Computed values

monoclinic potassium perrhenate in #11 by r2SCAN => heat of formation -2.0 eV per atom [experiment: KReO4 (I41/a): formation enthalpy -264.02 kcal/mol (298 K)]